formula	space group	case	method	remark	ΔHf [eV atom⁻¹]	lab value
K2SnSeTe	P21/m	-	r2SCAN+D3(BJ)	doubtful: it includes the strain energy of another functional's geometry	-0.97	-
RbPt2S3	R-3m	-	PET-OMat-S+D3(BJ) (machine-learned potential)	-	-0.73	-
GaAl2P2Sb	I-4m2	-	PET-OMat-S (machine-learned potential)	-	-0.34	-
BeHg3S4	Amm2	-	PET-OMat-S (machine-learned potential)	-	-0.27	-
Rh4As4TeSe3	R3	-	PBEsol	-	-0.58	-
Au6RhZr2	#12	-	LDA	doubtful: it includes the strain energy of another functional's geometry	-0.48	-
IrLaSbO	#129	-	SevenNet-0 (machine-learned potential)	-	-1.82	-
Al2Se3	#156	-	r2SCAN+D3(BJ)	-	-0.98	Al2Se3 (phase not stated): formation enthalpy = -129 kcal/mol, or -1.119 eV/atom (298 K)
PbO	#186	two-dimensional structure, thickness 1 layer	r2SCAN+rVV10	-	-1.13	-
Au3Pd4Ta2	#12	-	r2SCAN+SOC	doubtful: it includes the strain energy of another functional's geometry	-0.36	-
Ba2SnP2	P21/c	-	PET-MAD-S 1.6 (machine-learned potential)	-	-1.00	-
Al2Mg2Se3Te2	#164	-	rVV10	-	-0.88	-
CrMoPt2Pd2	Pmm2	-	r²SCAN	doubtful: it includes the strain energy of another functional's geometry	-0.08	-
Ga3AlMn4Ir4Fe4	#215	-	MACE-MPA-0 (machine-learned potential)	-	-0.24	-
HfSe4	#124	-	r2SCAN+SOC	-	-0.85	-
In2Ag2TeSe3	#5	-	PET-MAD-S 1.6+D3(BJ) (machine-learned potential)	-	-0.46	-
GaIn2Al3P4As2	#8	-	LDA	doubtful: it includes the strain energy of another functional's geometry	-0.40	-
Al5Ga3Sb4As4	Cm	-	HSE06	-	-0.21	-
GaPd2SrSi	#129	-	PET-MAD-S 1.6 (machine-learned potential)	-	-0.78	-
AlMnSi	#129	-	HSE06	doubtful: it includes the strain energy of another functional's geometry	-0.01	-
Al2In3P5	#12	-	PBEsol	-	-0.15	-
SnNbZr	#139	-	r²SCAN	-	-0.47	-
BiSnAu3Sb	#63	-	PET-OMAD-S (machine-learned potential)	-	-0.02	-
V4NiGa	Cmmm	-	r²SCAN	-	-0.25	-